[DFT (PBE)] GeSi3C3Sn (Cm, no. 8), under biaxial strain of +0.5% in the (100) plane: atomic volume = 14 Å^3/atom
[RPBE] cubic Na2S (remark: without LO-TO splitting): top zone-centre optical mode = 194 cm^-1
[HSE06@PBE] Cd2MgS3 (P3m1): theoretical E_gap = 2.5 eV
[DFT (PBEsol)] CdMgTe2 (P4/mmm, no. 123), ε_[001] = -0.5%, uniaxial: lowest zone-center optical phonon frequency (negative if imaginary) = 27.16 cm^-1
[r2SCAN+rVV10] AlGe2TaO6 (Fm-3m) (remark: doubtful): hole conductivity effective mass (directional harmonic mean) = 0.435 m_e
[DFT (PBEsol)] SnCuAg2 (Pmm2, no. 25): atomic volume = 17 Å^3/atom
[PET-MAD-S 1.6 (machine-learned potential)] Sr2KAsCl2 (P-6m2, no. 187): lowest zone-center optical phonon frequency (negative if imaginary) = 53.29 cm^-1
[DFT (PBE)] In2AlPAs2 (Cm), at 8 GPa: average electron effective mass = 0.08 m_e